r²SCAN run on orthorhombic magnesium vanadium gallium oxide (MgVGaO4) (space group Imma, orthorhombic), neutral v_Mg center, 28-atom cell finished: density of states N(E) averaged over approximately E_F ± 0.4 eV = 0.203 states/eV per atom, electron spin polarization in an energy window around E_F = 99.98 %, net spin magnetisation per cell = 6 μB, maximum spin magnetic moment on a single atom = 1.213 μB
r²SCAN run on tetragonal intermetallic Mg2LaPt2 (space group I4/mmm, tetragonal), Au_Pt center, 1 in 10 finished: density of states N(E) averaged over approximately E_F ± 0.4 eV = 0.461 states/eV per atom
r2SCAN+rVV10 run on γ2-Mn5Al8 (space group R3m), Fe substituting for Mn (next to 6 Al and 6 Mn), 1 in 10 finished: density of states N(E) averaged over approximately E_F ± 0.4 eV = 0.488 states/eV per atom, electron spin polarization in an energy window around E_F = -24.23 %, net spin magnetisation per cell = 27.61 μB, maximum spin magnetic moment on a single atom = 3.328 μB
r2SCAN+SOC run on trigonal intermetallic LaCuGa (space group P31m, trigonal), Pd_Cu center (next to 3 Ga and 6 La), 1 in 18 finished: density of states N(E) averaged over approximately E_F ± 0.4 eV = 0.531 states/eV per atom
HSE run on tetragonal intermetallic NiAu3 (space group I4/mmm, tetragonal) finished: density of states N(E) averaged over approximately E_F ± 0.4 eV = 0.313 states/eV per atom
AM05 run on η-Fe5Si3, Ir_Fe center (8-fold site), 1 in 20 finished: density of states N(E) averaged over approximately E_F ± 0.4 eV = 0.889 states/eV per atom, electron spin polarization in an energy window around E_F = -36.83 %, net spin magnetisation per cell = 28.15 μB, maximum spin magnetic moment on a single atom = 1.771 μB
r²SCAN run on trigonal barium copper phosphide (Ba3Cu4P4) (space group P-3m1, trigonal), neutral P_i center, 33-atom cell finished: density of states N(E) averaged over approximately E_F ± 0.4 eV = 0.279 states/eV per atom
r2SCAN+SOC run on orthorhombic hafnium phosphide (Hf3P) (space group Cmcm, orthorhombic), neutral V_P center, 24-atom cell finished: density of states N(E) averaged over approximately E_F ± 0.4 eV = 0.657 states/eV per atom
AM05 run on Y3RhGa3Si2 (space group P31m), neutral Ga-on-Y antisite, 27-atom cell finished: density of states N(E) averaged over approximately E_F ± 0.4 eV = 0.350 states/eV per atom
TM run on HfZrAu2 (space group P4mm) finished: density of states N(E) averaged over approximately E_F ± 0.4 eV = 0.520 states/eV per atom
r²SCAN run on hexagonal MgB2 finished: density of states N(E) averaged over approximately E_F ± 0.4 eV = 0.206 states/eV per atom
AM05 run on tetragonal intermetallic Hf4ZrCu (space group P4/mmm, tetragonal) finished: density of states N(E) averaged over approximately E_F ± 0.4 eV = 1.060 states/eV per atom
HSE run on hexagonal yttrium telluride (Y8Te) (space group P-62m, hexagonal) finished: density of states N(E) averaged over approximately E_F ± 0.4 eV = 0.845 states/eV per atom
DFT-LDA run on monoclinic intermetallic TiCu9 (space group C2/m, monoclinic) finished: density of states N(E) averaged over approximately E_F ± 0.4 eV = 0.425 states/eV per atom
GGA-PBEsol run on mitrofanovite Pt3Te4, Ga_Pt center (next to 3 Pt and 3 Te), 1 in 12 finished: density of states N(E) averaged over approximately E_F ± 0.4 eV = 0.371 states/eV per atom
DFT-LDA run on orthorhombic magnesium rhodium silicide (Mg2Rh3Si) (space group Cmmm, orthorhombic) finished: density of states N(E) averaged over approximately E_F ± 0.4 eV = 0.251 states/eV per atom
HSE12s run on monoclinic zirconium niobium chromium carbide (ZrNb4CrC6) (space group P2/m, monoclinic) (remark: not the ground state) finished: density of states N(E) averaged over approximately E_F ± 0.4 eV = 0.227 states/eV per atom, electron spin polarization in an energy window around E_F = 3.62 %, maximum spin magnetic moment on a single atom = 2.748 μB
HSE run on hexagonal Zr5BSn3 (space group P63/mcm, hexagonal), neutral V_Zr center (17-fold site), 36-atom cell finished: density of states N(E) averaged over approximately E_F ± 0.4 eV = 0.512 states/eV per atom
DFT-LDA run on hexagonal intermetallic Ti6CuAl2 (space group P-62m, hexagonal) finished: density of states N(E) averaged over approximately E_F ± 0.4 eV = 1.160 states/eV per atom
optB86b-vdW run on cubic ordered Mg0.5Zn0.5Ni2 (space group F-43m, cubic), Ga_Zn center, 1 in 4 finished: density of states N(E) averaged over approximately E_F ± 0.4 eV = 0.951 states/eV per atom
r2SCAN-L run on tetragonal strontium rhodium phosphide (SrRh2P2) (space group I4/mmm, tetragonal) finished: density of states N(E) averaged over approximately E_F ± 0.4 eV = 0.684 states/eV per atom
HSE run on Y2C2Se (space group P-1) finished: density of states N(E) averaged over approximately E_F ± 0.4 eV = 0.202 states/eV per atom
r²SCAN run on tetragonal Sc4Zr2Al2SiC (space group I4/mmm, tetragonal) finished: density of states N(E) averaged over approximately E_F ± 0.4 eV = 0.424 states/eV per atom, modulus of rigidity (Hill average) = 60.44 GPa, polycrystalline Young's modulus (Hill) = 148.8 GPa, enthalpy of mixing ΔH_mix from the P4/mmm end members Sc2ZrAlC and Sc2ZrAlSi = 0.596 meV/atom, ν_VRH = 0.231, aggregate compressional wave velocity V_P = 6.918 km s⁻¹
r²SCAN run on ThSi2-type YSi2, Mg_Si center, 1 in 20 finished: density of states N(E) averaged over approximately E_F ± 0.4 eV = 0.399 states/eV per atom